Computed values

monoclinic Li2SeO4·H2O (space group P2_1, no. 4) was studied in r²SCAN (remark: signs depend on the cell's orientation), where its second-harmonic coefficient (d22) equals -0.52 pm/V, its second-harmonic coefficient (d23) equals 0.36 pm/V, its second-harmonic coefficient (d16) equals 0.24 pm/V and its second-harmonic coefficient (d14) equals -0.11 pm/V.

Within r²SCAN, triclinic BaLaZnNbO6 (space group P1, no. 1) (remark: signs depend on the cell's orientation) is found to have a second-harmonic coefficient (d16) of 1.32 pm/V, a second-harmonic coefficient (d13) of 0.31 pm/V, a second-harmonic coefficient (d32) of 0.15 pm/V and a second-harmonic coefficient (d14) of -0.05 pm/V.

monoclinic CsVO2(SeO3) (space group P2_1, no. 4) was studied in r²SCAN (remark: signs depend on the cell's orientation), where its second-harmonic coefficient (d22) equals -4.51 pm/V, its second-harmonic coefficient (d14) equals 2.23 pm/V, its second-harmonic coefficient (d16) equals -2.23 pm/V and its second-harmonic coefficient (d23) equals -1.19 pm/V.

trigonal zinc monoxide (space group P3m1, no. 156) was studied in r²SCAN (remark: signs depend on the cell's orientation), where its second-harmonic coefficient (d33) equals -23.8 pm/V, its second-harmonic coefficient (d31) equals 10.1 pm/V and its second-harmonic coefficient (d22) equals 0.02 pm/V.

Within r²SCAN, monoclinic AgSeF5 (space group Cc, no. 9) (remark: signs depend on the cell's orientation) is found to have a second-harmonic coefficient (d33) of 0.95 pm/V, a second-harmonic coefficient (d11) of -0.39 pm/V, a second-harmonic coefficient (d13) of 0.32 pm/V, a second-harmonic coefficient (d31) of -0.27 pm/V, a second-harmonic coefficient (d12) of -0.26 pm/V and a second-harmonic coefficient (d32) of 0.15 pm/V.

Within r²SCAN, cubic BaCaAuBi (space group F-43m, no. 216) (remark: signs depend on the cell's orientation) is found to have a second-harmonic coefficient (d14) of -106 pm/V.

Within r²SCAN, cubic Cu6ZrWS8 (space group F-43m, no. 216) (remark: signs depend on the cell's orientation) is found to have a second-harmonic coefficient (d14) of 1.35 pm/V.

cubic Cd3ZnSe4 (space group P-43m, no. 215) was studied in r²SCAN (remark: signs depend on the cell's orientation), where its second-harmonic coefficient (d14) equals 30.3 pm/V.

Within r²SCAN, hexagonal CaY4Si3O13 (space group P6_3, no. 173) (remark: signs depend on the cell's orientation) is found to have a second-harmonic coefficient (d33) of -0.28 pm/V and a second-harmonic coefficient (d31) of 0.08 pm/V.

Within r²SCAN, stannite-type copper zinc silicon selenide (remark: signs depend on the cell's orientation) is found to have a second-harmonic coefficient (d14) of -30.8 pm/V.

monoclinic BiGaTe (space group Cm, no. 8) was studied in r²SCAN (remark: signs depend on the cell's orientation), where its second-harmonic coefficient (d12) equals 47.0 pm/V, its second-harmonic coefficient (d11) equals -36.0 pm/V, its second-harmonic coefficient (d32) equals -34.3 pm/V, its second-harmonic coefficient (d13) equals -15.5 pm/V, its second-harmonic coefficient (d31) equals -12.1 pm/V and its second-harmonic coefficient (d33) equals 11.5 pm/V.

sulvanite-type copper vanadium selenide was studied in r²SCAN (remark: signs depend on the cell's orientation), where its second-harmonic coefficient (d14) equals -6.33 pm/V.

Within r²SCAN, triclinic SrCaB5O9Cl·H2O (space group P1, no. 1) (remark: signs depend on the cell's orientation) is found to have a second-harmonic coefficient (d22) of 1.02 pm/V, a second-harmonic coefficient (d33) of 0.94 pm/V, a second-harmonic coefficient (d11) of 0.86 pm/V, a second-harmonic coefficient (d31) of -0.72 pm/V, a second-harmonic coefficient (d13) of -0.52 pm/V and a second-harmonic coefficient (d12) of -0.48 pm/V.

Within r²SCAN, ZnS (space group P63mc) (remark: signs depend on the cell's orientation) is found to have a second-harmonic coefficient (d33) of 11.5 pm/V and a second-harmonic coefficient (d31) of -5.53 pm/V.

Within r²SCAN, tetragonal Zn2SnSiP4 (space group I-4, no. 82) (remark: signs depend on the cell's orientation) is found to have a second-harmonic coefficient (d14) of -60.8 pm/V and a second-harmonic coefficient (d31) of -16.4 pm/V.

Within r²SCAN, CuPt-ordered GaAlAs2 (space group R3m) (remark: signs depend on the cell's orientation) is found to have a second-harmonic coefficient (d33) of 53.9 pm/V, a second-harmonic coefficient (d22) of -52.2 pm/V and a second-harmonic coefficient (d31) of -35.0 pm/V.

Within r²SCAN, orthorhombic Ca2BiVO6 (space group Cmc2_1, no. 36) (remark: signs depend on the cell's orientation) is found to have a second-harmonic coefficient (d33) of 3.98 pm/V, a second-harmonic coefficient (d32) of -1.52 pm/V and a second-harmonic coefficient (d31) of -1.47 pm/V.

Within r²SCAN, hexagonal NaNd3GeS7 (space group P6_3, no. 173) (remark: signs depend on the cell's orientation) is found to have a second-harmonic coefficient (d31) of 3.32 pm/V and a second-harmonic coefficient (d33) of -1.22 pm/V.

cubic HgCd3Te4 (space group P-43m, no. 215) was studied in r²SCAN (remark: signs depend on the cell's orientation), where its second-harmonic coefficient (d14) equals 139 pm/V.

orthorhombic Rb2LiAsO4 (space group Cmc2_1, no. 36) was studied in r²SCAN (remark: signs depend on the cell's orientation), where its second-harmonic coefficient (d31) equals 1.09 pm/V, its second-harmonic coefficient (d33) equals -0.87 pm/V and its second-harmonic coefficient (d32) equals -0.34 pm/V.

Within r²SCAN, rhombohedral HgAsP (space group R3m, no. 160) (remark: signs depend on the cell's orientation) is found to have a second-harmonic coefficient (d22) of -63.4 pm/V, a second-harmonic coefficient (d31) of 38.3 pm/V and a second-harmonic coefficient (d33) of 37.8 pm/V.

Within r²SCAN, orthorhombic ScAlSe3 (space group Ama2, no. 40) (remark: signs depend on the cell's orientation) is found to have a second-harmonic coefficient (d33) of -13.7 pm/V, a second-harmonic coefficient (d31) of 9.92 pm/V and a second-harmonic coefficient (d32) of -0.31 pm/V.

Within r²SCAN, orthorhombic Mg2ZnSe2S (space group Cmc2_1, no. 36) (remark: signs depend on the cell's orientation) is found to have a second-harmonic coefficient (d33) of -4.31 pm/V, a second-harmonic coefficient (d32) of 2.25 pm/V and a second-harmonic coefficient (d31) of 2.13 pm/V.

Within r²SCAN, orthorhombic Ba4In6O13 (space group Iba2, no. 45) (remark: signs depend on the cell's orientation) is found to have a second-harmonic coefficient (d33) of -3.15 pm/V, a second-harmonic coefficient (d32) of -2.00 pm/V and a second-harmonic coefficient (d31) of -0.28 pm/V.

monoclinic As2Te2O9 (space group Cc, no. 9) was studied in r²SCAN (remark: signs depend on the cell's orientation), where its second-harmonic coefficient (d33) equals -3.20 pm/V, its second-harmonic coefficient (d31) equals -1.54 pm/V, its second-harmonic coefficient (d12) equals 1.34 pm/V, its second-harmonic coefficient (d13) equals 1.32 pm/V, its second-harmonic coefficient (d32) equals -1.21 pm/V and its second-harmonic coefficient (d11) equals 0.92 pm/V.

Within r²SCAN, monoclinic TeSe2 (space group P2_1, no. 4) (remark: signs depend on the cell's orientation) is found to have a second-harmonic coefficient (d22) of -372 pm/V, a second-harmonic coefficient (d16) of -117 pm/V, a second-harmonic coefficient (d23) of 97.3 pm/V and a second-harmonic coefficient (d14) of -60.1 pm/V.

Within r²SCAN, triclinic BaCu2GeSeS3 (space group P1, no. 1) (remark: signs depend on the cell's orientation) is found to have a second-harmonic coefficient (d31) of 5.81 pm/V, a second-harmonic coefficient (d33) of 2.18 pm/V, a second-harmonic coefficient (d14) of -1.98 pm/V and a second-harmonic coefficient (d22) of 0.94 pm/V.

Cu2InAlSe2S2 (space group P1) was studied in r²SCAN (remark: signs depend on the cell's orientation), where its second-harmonic coefficient (d31) equals 21.1 pm/V, its second-harmonic coefficient (d11) equals 18.1 pm/V, its second-harmonic coefficient (d32) equals -17.5 pm/V, its second-harmonic coefficient (d13) equals 14.3 pm/V, its second-harmonic coefficient (d22) equals -10.8 pm/V and its second-harmonic coefficient (d23) equals -8.84 pm/V.

tetragonal lithium calcium orthosilicate (space group I-42m, no. 121) was studied in r²SCAN (remark: signs depend on the cell's orientation), where its second-harmonic coefficient (d14) equals -0.44 pm/V.

Within r²SCAN, orthorhombic Bi2OSe2 (space group Cmc2_1, no. 36) (remark: signs depend on the cell's orientation) is found to have a second-harmonic coefficient (d33) of 120 pm/V, a second-harmonic coefficient (d31) of -34.3 pm/V and a second-harmonic coefficient (d32) of -21.7 pm/V.

Within r²SCAN, cubic TiRhAs (space group F-43m, no. 216) (remark: signs depend on the cell's orientation) is found to have a second-harmonic coefficient (d14) of -40.6 pm/V.

monoclinic TlBiP2S6 (space group P2_1, no. 4) was studied in r²SCAN (remark: signs depend on the cell's orientation), where its second-harmonic coefficient (d22) equals -59.4 pm/V, its second-harmonic coefficient (d16) equals -8.40 pm/V, its second-harmonic coefficient (d14) equals 4.19 pm/V and its second-harmonic coefficient (d23) equals 4.07 pm/V.